According to HSEsol, CaCdI$_4$ (C2/m, #12) has a calculated minimum vertical band gap of 3.281 eV. According to HSE12s, the (111) surface of Na2PdH6 (Fm-3m) (4.2 Å film) has a calculated minimum vertical band gap of 4.942 eV. According to HSE06 hybrid DFT, Na$_2$CdTiO$_4$ (I$\bar{4}$, #82) has a calculated minimum vertical band gap of 4.868 eV. According to HSE06 hybrid DFT, the (001) surface of AgBO2 (C2/c) (5.7 Å film) has a calculated minimum vertical band gap of 4.006 eV. At the r2SCAN meta-GGA level, Tl$_2$PdHgCl$_6$ (C2/m, #12) shows a calculated minimum vertical band gap of 1.731 eV. At the HSE06 hybrid DFT level, KNO2 (P21/c) shows a calculated minimum vertical band gap of 4.711 eV. According to HSE12s, a (100)-oriented surface of Zn$_4$STe$_3$ (I$\bar{4}$2m, #121) (14.7 Å film) (remark: doubtful: differences from other cells or methods may come from unequal k-meshes, smearings or other settings) has a calculated minimum vertical band gap of 1.678 eV. At the HSE06 hybrid DFT level, heterogenite-3R (HCoO$_2$) shows a calculated minimum vertical band gap of 4.194 eV. At the N12-SX level, MgTiN2 (R-3m) shows a calculated minimum vertical band gap of 2.568 eV. According to HSE06 hybrid DFT, a (11$\bar{2}$0)-oriented surface of MgCdSTe (R3m, #160) (6.5 Å film) has a calculated minimum vertical band gap of 2.662 eV. At the r2SCAN meta-GGA level, the (100) surface of In4GaAs5 (I-4) (19.0 Å film) shows a calculated minimum vertical band gap of 0.959 eV. As measured, Ga0.2In0.8As (alloy, F-43m) has a band gap of 0.51 eV (film, 300 K, direct, epitaxial single crystal on (100) GaAs, n = 1e17 to 1e18 cm-3, electroreflectance). According to HSE06 hybrid DFT, a (001)-oriented surface of Cs$_2$HgF$_4$ (I4/mmm, #139) (21.4 Å film) has a calculated minimum vertical band gap of 5.194 eV.